DFT results

Calculations on Mn$_{6}$BGe$_{2}$ in P31m with r2SCAN meta-GGA yield a N(E) within ~0.4 eV of E$_{F}$ of 0.479 states/eV per atom, a spin polarization near the Fermi level of -34.38 % and a highest spin magnetic moment among all atomic sites of 3.402 μ_B.
Calculations on a neutral Zn-on-Al antisite in CaZnAl in C2/m (36-atom cell) with r2SCAN meta-GGA yield a N(E) within ~0.4 eV of E$_{F}$ of 0.428 states/eV per atom.
Calculations on Rh at the Ta position (Rh$_{\mathrm{Ta}}$) in TaB$_{2}$ in P$\bar{3}$m1 (1/18 substitution) with r2SCAN meta-GGA yield a N(E) within ~0.4 eV of E$_{F}$ of 0.257 states/eV per atom.
Calculations on Pd6InSb in I4/mmm with optB88-vdW yield a N(E) within ~0.4 eV of E$_{F}$ of 0.520 states/eV per atom.
With r2SCAN meta-GGA, we obtain for Pd$_{2}$BaAsSb in Fmmm a N(E) within ~0.4 eV of E$_{F}$ of 0.396 states/eV per atom.
With r²SCAN+D3(BJ), we obtain for W at the Mo position (W$_{\mathrm{Mo}}$) (next to 5 Se and 1 Te) in Mo$_{3}$NbSe$_{7}$Te in P1 (1/6 substitution) a N(E) within ~0.4 eV of E$_{F}$ of 0.356 states/eV per atom.
Calculations on a neutral Pt antisite on the Rh site (Pt$_{\mathrm{Rh}}$) in In$_{2}$Pt$_{5}$Rh in Pbam (32-atom host supercell) with HSE06 hybrid DFT yield a N(E) within ~0.4 eV of E$_{F}$ of 0.578 states/eV per atom.
With v2-sregTM, we obtain for a neutral Sn antisite on the Ge site (Sn$_{\mathrm{Ge}}$) (next to 1 Si and 3 Sn) in SnSi$_{2}$Ge$_{3}$ in P2$_{1}$ (24-atom host supercell) a N(E) within ~0.4 eV of E$_{F}$ of 0.120 states/eV per atom.
Calculations on Fe at the Pt position (Fe$_{\mathrm{Pt}}$) (site 3 of 3) in Pt$_{3}$VTiSi$_{5}$ in P3m1 (1/9 substitution) with r²SCAN+rVV10 yield a N(E) within ~0.4 eV of E$_{F}$ of 0.470 states/eV per atom.
Calculations on a neutral Sc-on-Al antisite in ScFe2Al4 in I4/mmm (28-atom cell) with HSE06 hybrid DFT yield a N(E) within ~0.4 eV of E$_{F}$ of 0.357 states/eV per atom, a spin polarization near the Fermi level of -11.07 %, a total spin magnetic moment of the cell of 17.28 μ_B and a highest spin magnetic moment among all atomic sites of 2.776 μ_B.
Calculations on Sc$_{2}$Zr$_{6}$Si in Immm with MS-B86bl yield a N(E) within ~0.4 eV of E$_{F}$ of 1.144 states/eV per atom.
With HSE06 hybrid DFT, we obtain for Ni at the Pt position (Ni$_{\mathrm{Pt}}$) in InPdPtLa in P$\bar{6}$m2 (1/8 substitution) a N(E) within ~0.4 eV of E$_{F}$ of 0.397 states/eV per atom.
With OFR2, we obtain for Ag substituting for Ta in L12 TaRh3 in Pm-3m (1 in 8) a N(E) within ~0.4 eV of E$_{F}$ of 0.747 states/eV per atom.
Calculations on Rh2NiZn3 in P4/mmm with r2SCAN meta-GGA yield a N(E) within ~0.4 eV of E$_{F}$ of 0.568 states/eV per atom.
Calculations on P at the S position (P$_{\mathrm{S}}$) (site 1 of 3) in W$_{3}$NbS$_{3}$Se$_{5}$ in P3m1 (1/9 substitution) with optB88-vdW yield a N(E) within ~0.4 eV of E$_{F}$ of 0.345 states/eV per atom.
Calculations on Ni at the Co position (Ni$_{\mathrm{Co}}$) (next to 12 Co) in Co$_{5}$RhRu$_{2}$ in P3m1 (dopant: Ni, 20%) with GGA-PBEsol (remark: doubtful) yield a N(E) within ~0.4 eV of E$_{F}$ of 1.148 states/eV per atom, a spin polarization near the Fermi level of -19.00 %, a total spin magnetic moment of the cell of 4.967 μ_B and a highest spin magnetic moment among all atomic sites of 1.831 μ_B.
Calculations on D024 ZrPt3 in P63/mmc with r2SCAN meta-GGA yield a N(E) within ~0.4 eV of E$_{F}$ of 0.189 states/eV per atom.
With GGA-PBEsol, we obtain for a neutral Mn vacancy in HfMn2Pt9 in P4/mmm (24-atom cell) a N(E) within ~0.4 eV of E$_{F}$ of 0.774 states/eV per atom, a spin polarization near the Fermi level of 23.42 %, a total spin magnetic moment of the cell of 11.75 μ_B and a highest spin magnetic moment among all atomic sites of 3.828 μ_B.
With r²SCAN+D3(BJ)-ATM, we obtain for Al$_{2}$ZnCu$_{4}$Ti in P4/mmm a N(E) within ~0.4 eV of E$_{F}$ of 0.389 states/eV per atom.
Calculations on Sb$_{5}$Se$_{5}$S$_{2}$ in C2/m with HSE06 hybrid DFT yield a N(E) within ~0.4 eV of E$_{F}$ of 0.267 states/eV per atom.
With optB88-vdW, we obtain for ordered BaIn$_{3.5}$Al$_{0.5}$ in P$\bar{4}$m2 a N(E) within ~0.4 eV of E$_{F}$ of 0.316 states/eV per atom.
With AM05+SOC, we obtain for a neutral Li vacancy in Li2UN2 in P-3m1 (30-atom cell) a N(E) within ~0.4 eV of E$_{F}$ of 0.845 states/eV per atom, a total spin magnetic moment of the cell of 7.486 μ_B, a highest spin magnetic moment among all atomic sites of 1.189 μ_B and a highest atom-resolved orbital moment m$_{L}$ in absolute value of 1.469 μ_B.
Calculations on a neutral Co antisite on the Mn site (Co$_{\mathrm{Mn}}$) in ZnCoRhMn in F$\bar{4}$3m (32-atom host supercell) with r²SCAN+rVV10 yield a N(E) within ~0.4 eV of E$_{F}$ of 0.835 states/eV per atom, a spin polarization near the Fermi level of -32.18 %, a total spin magnetic moment of the cell of 41.33 μ_B and a highest spin magnetic moment among all atomic sites of 3.604 μ_B.
Calculations on a neutral Si vacancy (V$_{\mathrm{Si}}$) (site 4 of 5) in ordered RuGe$_{0.125}$Si$_{0.875}$ in P4/mmm (32-atom host supercell) with HSE06 hybrid DFT yield a N(E) within ~0.4 eV of E$_{F}$ of 0.165 states/eV per atom.
With r2SCAN meta-GGA, we obtain for a neutral Zn vacancy in Ca4ZnAl in P4/mmm (24-atom cell) a N(E) within ~0.4 eV of E$_{F}$ of 0.747 states/eV per atom.
Calculations on CaCu4In8 in C2/m with r²SCAN+SOC yield a N(E) within ~0.4 eV of E$_{F}$ of 0.312 states/eV per atom.
With HISS, we obtain for a neutral P vacancy (V$_{\mathrm{P}}$) (next to 4 Mn) in RhMn$_{3}$La$_{2}$P$_{4}$ in P$\bar{4}$m2 (30-atom host supercell) a N(E) within ~0.4 eV of E$_{F}$ of 0.308 states/eV per atom, a spin polarization near the Fermi level of -4.61 %, a total spin magnetic moment of the cell of 38.3 μ_B and a highest spin magnetic moment among all atomic sites of 4.173 μ_B.
With HSE06 hybrid DFT, we obtain for PtAu3In2 in C2/m a N(E) within ~0.4 eV of E$_{F}$ of 0.278 states/eV per atom.
With r2SCAN meta-GGA, we obtain for 2Ha-TaSe$_{2}$ a N(E) within ~0.4 eV of E$_{F}$ of 0.624 states/eV per atom.
With GGA-PBEsol, we obtain for CoNb in P2/m a N(E) within ~0.4 eV of E$_{F}$ of 1.141 states/eV per atom.
Calculations on a neutral Ag antisite on the Rh site (Ag$_{\mathrm{Rh}}$) in AgAuRhY in Pmmm (32-atom host supercell) with r²SCAN+SOC yield a N(E) within ~0.4 eV of E$_{F}$ of 0.387 states/eV per atom.
With GGA-PBEsol, we obtain for Co substituting for Ni (site 3 of 3) in Fe4RhNi3 in Pmma (1 in 12) a N(E) within ~0.4 eV of E$_{F}$ of 1.189 states/eV per atom, a spin polarization near the Fermi level of -9.42 %, a total spin magnetic moment of the cell of 50.64 μ_B and a highest spin magnetic moment among all atomic sites of 2.604 μ_B.